{"compound": "fcc Rh Σ3(112)[1-10] symmetric tilt GB with Mg solute", "system": "substitutional at Rh site, 1.41 solute atoms/nm²", "method": "DFT-r2SCAN", "shortest Mg-Rh distance [Å]": 2.64, "Bader charge of the Mg solute [e]": 1.61, "expansion normal to the boundary, relative to the clean one [Å]": 0.03}